First-principles data

Al₂B₄N₅P (space group Cm) by rev-vdW-DF2 → ΔEf -0.74 eV per atom
GeHf₂O₈Sn (space group Immm), at 10 GPa by PBEsol (remark: without LO-TO splitting) → highest-frequency Γ mode without LO–TO splitting 831 cm-1